First-principles data

Formula	Space group	Theory	m*_DOS (electrons) [m₀]	NC (300 K) [cm⁻³]	Spacing of the two lowest CBs [eV]	Effective mass (holes) [m₀]	mdh* [m₀]	Valence-band effective DOS at 300 K [cm⁻³]
PdAs2O6	Pmna	r²SCAN	3.8	1.9e+20	0.22	5.5	12	1.1e+21